Simulation summary

| crystal | space group | case | method | mean nearest-neighbor separation [Å] | extent of the slab's atomic coordinates along the surface normal [Å] | smallest interatomic separation [Å] |
|---|---|---|---|---|---|---|
| ordered Sc0.6Al0.4N | Immm | (010) surface, 4.4 Å thick film | DFT-PBE | 2.085 | 2.772 | 2.021 |